DFT results

C49-TiSi2(021)/Si(110) interface with interstitial Cl, 1.19×10¹⁴ cm⁻²
functional: hybrid DFT (HSE06)
remark: another sort of site lies lower; an idealized interface; the same calculation in r2SCAN failed its lab check
electron injection barrier at the contact: 0.43 eV
p-type Schottky barrier height: 0.72 eV

Fm-3m NbN(100)/Fd-3m Si(100) interface
functional: r²SCAN+rVV10 with HSE06 band edges
remark: this method failed a lab check: a barrier's change between two metals on one substrate
Schottky barrier height for electrons: 1.03 eV
Schottky barrier height for holes: 0.09 eV

P6/mmm YSi2(10-10)/Pnma CaZrO3(010) interface
functional: r²SCAN+rVV10 with HSE06 band edges
remark: this method failed a lab check: a barrier's change between two metals on one substrate
Schottky barrier height for electrons: 1.95 eV
Schottky barrier height for holes: 3.69 eV

AuGa2/4H-SiC(000-1) stack
functional: r²SCAN with HSE06 band edges
remark: this method failed its lab check
Schottky barrier height for electrons: 2.33 eV
Schottky barrier height for holes: 0.80 eV

Co2Si/Si(110) stack, with interfacial Al
functional: r²SCAN with HSE06 band edges
remark: this method failed its lab check
Schottky barrier height for electrons: 0.57 eV
Schottky barrier height for holes: 0.55 eV

Fm-3m PtIn2(110)/P42/nmc HfO2(100) interface
functional: r²SCAN+rVV10 with HSE06 band edges
remark: this method failed a lab check: a barrier's change between two metals on one substrate
Schottky barrier height for electrons: 2.92 eV
Schottky barrier height for holes: 3.38 eV

MoSi2/Si(001) stack, with interfacial Ti
functional: r²SCAN with HSE06 band edges
remark: this method failed its lab check
Schottky barrier height for electrons: 0.55 eV
Schottky barrier height for holes: 0.57 eV

AuPb2/6H-SiC(0001) stack
functional: r²SCAN with HSE06 band edges
remark: this method failed its lab check
Schottky barrier height for electrons: 1.31 eV
Schottky barrier height for holes: 1.60 eV